{"formula": "Sr3Ta4O12", "sg": "Im-3", "xc": "r2SCAN", "reflectance (450 nm) [%]": 5, "reflectance (550 nm) [%]": 0.0, "reflectance (633 nm) [%]": 23, "reflectance (650 nm) [%]": 45}